HISS predicts that a 2D sheet of monoclinic NbOBr$_2$ (C2) (1 monolayer) has a computed smallest direct gap of 2.583 eV.
EAM (force field) gives AgCu2Al4 (I4mm) a shear modulus (Hill average) of 36.29 GPa, a Young's modulus (Hill average) of 97.79 GPa, an elastic constant C11 of 163.6 GPa, an elastic constant C12 of 71.64 GPa, an elastic constant C13 of 91.89 GPa and an elastic constant C33 of 125.0 GPa.
EAM (force field) gives rhombohedral intermetallic NiPd$_7$Al$_8$ (R3) a highest zone-centre vibration of the computed cell of 300.6 cm⁻¹ and an energy of mixing from PdAl and NiAl in the P213 structure of 0.430 meV/atom.
HSEsol gives a (0001)-oriented surface of hexagonal hafnium germanide (HfGe$_2$) (P6$_2$22) (11.6 Å thin film) (remark: doubtful) a density of states within about 0.2 eV of the Fermi level of 0.397 states/eV per atom.
MACE-MPA-0 (machine-learned potential) predicts that monoclinic intermetallic AgCuNiSn (P2$_1$/m) has a volume of 16 Å³/atom.
HSEsol gives Cu6NbTe8W (P-4m2) a density of states within about 0.4 eV of the Fermi level of 0.433 states/eV per atom.
GAM gives monoclinic manganese hafnium zirconium sulfide (Mn$_2$HfZr$_2$S$_8$) (C2/m) a volume of 23 Å³/atom.
SCAN+rVV10 gives the (11-20) surface of In4P3Sb (R3m) (10.7 Å film) an electron affinity of 4.1 eV.
r2SCAN gives a (10-10)-oriented surface of trigonal potassium iron molybdenum oxide (KFeMo$_2$O$_8$) (P-3m1) (14.8 Å thin film) an electron affinity of 4.8 eV.
PET-OMat-S (machine-learned potential) gives AgIn2BiTe2 (I-4m2) a bulk modulus of 33 GPa.
N12 gives tetragonal intermetallic Mn$_2$Ni$_2$PdCu (I4/mmm) (remark: doubtful: it includes the strain energy of another functional's geometry) an energy of formation of 0.0 eV/atom.
r2SCAN gives a Hf-for-W substitution in cubic intermetallic WMn$_4$Ru (F-43m) (on 1 of 4 sublattice sites) (remark: doubtful: the average over energy may be far from the value at the Fermi level itself, and can even change the other way) a density of states within about 0.4 eV of the Fermi level of 1.064 states/eV per atom.
r2SCAN gives γ-MnO$_2$ (C2/m) (remark: not the ground state) a net moment of 1.0 μB/atom.
r2SCAN predicts that a neutral Ti-on-Al antisite (site 2 of 2) in Sc12TiAl3 (P4/mmm) (32-atom cell) has a density of states within about 0.4 eV of the Fermi level of 1.308 states/eV per atom.
BEEF-vdW gives a neutral As-on-Be antisite in SrBeAsH (P4/nmm) (32-atom cell) (remark: doubtful) a net spin moment of the cell of 0.258 μB and a largest spin moment on one atom of 0.042 μB.
r2SCAN+rVV10 predicts that a (001)-oriented surface of monoclinic intermetallic Y$_3$Pt$_2$Ni (P2$_1$/m) (10.5 Å thin film) has a work function of 2.6 eV.
HSEsol predicts that a (110) film of Ir2CoGe4 (about 10 Å thick (on the ordered crystal's own axes), with Al for the outermost Ge) has a work function of 4.6 eV.
HSE06 gives a 2D sheet of manganese niobium sulfide (MnNb$_2$S$_6$) (remark: doubtful: this k-mesh is coarse for a metal) a work function of 6.0 eV.
PET-OMat-S (machine-learned potential) gives P substituting for Bi (site 2 of 2) in Ba8Bi5Te (I-4) (1 in 10) a substitution energy of 0.1 eV.
PET-OMAD-S (machine-learned potential) gives orthorhombic Zr$_8$C$_5$N (Immm) a transverse speed of sound in a polycrystal of 4.082 km/s and an elastic Debye temperature of 553.9 K.
vdW-DF-cx gives Ge substituting for P (site 4 of 5) in In4Al2NP5 (Pm) (1 in 10) (remark: doubtful: the moment doesn't fit the electron count, so bands are partly filled on this k-mesh) a net spin moment of the cell of 0.689 μB and a largest spin moment on one atom of 0.217 μB.
HSE06 predicts that a (010)-oriented surface of orthorhombic intermetallic Fe$_5$NiAl$_6$ (Cmmm) (6.0 Å thin film) (remark: doubtful) has a work function of 4.7 eV.
MACE-MPA-0 (machine-learned potential) gives tetragonal intermetallic TiBi$_2$ (I4/mcm) a bulk modulus of 65 GPa.
optB88-vdW gives the neutral S vacancy in triclinic ZnIn$_2$SSe$_3$ (P1) (35-atom simulation cell, with respect to the elemental phases) (remark: doubtful: it includes the strain energy of another functional's geometry) a defect formation energy of 2.2 eV.